Simulation summary

SrTaNiAs2 (space group F222) / PBEsol / calculated E$_{gap}$: 0.00 eV
ZnInAsTe (space group R3m) / HSE06 / mean atomic volume: 28.8 Å³/atom
HfIr6Si4 (space group P-6m2), neutral Si vacancy (6-fold site), 33-atom cell, from the pure elements / PET-OMat-S (machine-learned potential) / E$_{form}$: 3.16 eV
MnIr$_{4}$ (space group I4/m), (1 1 0) slab, 4.2 Å thick film / PBEsol (remark: not the ground state) / vacuum work function: 5.12 eV